Within r2SCAN+rVV10, Ir(100) + 10.2 N/nm² (adsorbed on the bare surface) (1.18 nm² cell) (remark: a rebuilt layer, which a real surface needn't reach; from a provisional projection) is found to have an average back-bond ICOHP to Ir before surface modification (bonds that stay intact, surface Ir that receives 2 added N) of -1.62 eV and a back-bond strength as mean ICOHP after modification, intact Ir–Ir bonds of surface Ir bonded to 2 added N of -1.25 eV.